Computed values

With r²SCAN+rVV10, we obtain for a ferroelectric Pca2_1 Hf0.5Zr0.5O2(001) film sandwiched between Ti-terminated TiN(111) electrodes under short-circuit conditions (8 cation planes thick, ordered alloy, rock-salt TiN strained to fit the film, abrupt single-domain model, polarization counted from cubic fluorite, with Y in place of all the outermost cations and 1/2 O removed for each outermost cation at its top interface, polarized toward the top interface, at the interface that the polarization points away from) (remark: not checked against measurements) an areal density of contacts from the film's Hf to the electrode's Ti of 12.6 per nm², a shortest length of contacts from the film's Hf to the electrode's Ti of 2.93 Å and a mean length of contacts from the film's Hf to the electrode's Ti of 3.40 Å.